First-principles data

## Cs2CaO2 in P-3m1
HLE16 results
conduction-band effective mass: 0.84 m_0

## TiGeO4 in I-4m2, (110) in-plane biaxial strain of -3.6%, no out-of-plane cell relaxation
HISS results
remark: without LO-TO splitting
highest phonon wavenumber at q = 0 (without LO–TO splitting): 882 cm^-1

## TlCdRhF6 in P312
PET-MAD-S 1.6 (machine-learned potential) results
lowest optical phonon frequency at Γ (imaginary shown as negative): 48.80 cm^-1

## InMg5 in P4/mmm
BEEF-vdW results
enthalpy of formation: 0.0 eV/atom